DFT results

monoclinic ZrO2, pair made of Y replacing Zr and Mg replacing Zr (YZr–MgZr), charge 0, spin 1/2, about C1 symmetry, nucleus: Zr with 7 O at 2.06 to 2.32 Å, 2.32 Å from the atom with the most spin | r2SCAN on HSE06 geometries (remark: the isotropic part is numerically unsure by about 3 MHz; the isotropic part lacks core polarization; in a test radical the isotropic part was over 25% off the all-electron value) | isotropic hyperfine parameter a for zirconium-91 4.26 MHz
ordered Hf0.5Zr0.5O2 (Pc), pair made of a H interstitial defect and Y replacing Hf (H_i–Y_Hf), polar orthorhombic phase, Hf and Zr in alternate (001) planes, charge +1, spin 1/2, about C1 symmetry, nucleus: Zr with 7 O at 2.09 to 2.27 Å, 2.11 Å from the atom with the most spin | hybrid DFT (HSE06) (remark: the isotropic part is numerically unsure by about 3 MHz; the isotropic part lacks core polarization) | isotropic hyperfine parameter a for zirconium-91 10.8 MHz